We ran r2SCAN+rVV10 on Tl3CaPu2Te6 (C2/m, No. 12) and found that its mean Bader basin volume (Tl) is 32.1 Å³, its mean Bader basin volume (Ca) is 15.0 Å³, its mean Bader basin volume (Pu) is 22.8 Å³ and its mean Bader basin volume (Te) is 43.7 Å³.